Computed values

1. RbNa₃Pd₂C₄ (#11): r²SCAN+rVV10 formation energy 0.01 eV per atom
2. Na₂FeSiS₄ (#23): r2SCAN formation energy -0.95 eV per atom
3. MoPt₂Zn (#123), non-spin-polarized: r2SCAN formation energy -0.45 eV per atom
4. WSBr (#216): r²SCAN+D4 formation energy -0.71 eV per atom
5. Cu₂CdO₂ (#141): r2SCAN formation energy -0.71 eV per atom
6. GdZn₂ (#74): PBE formation energy -0.39 eV per atom
7. Pt₅P₂ (#15): PBE formation energy -0.23 eV per atom
8. Ra₂NiPoO₆ (#225): r²SCAN+U formation energy -1.89 eV per atom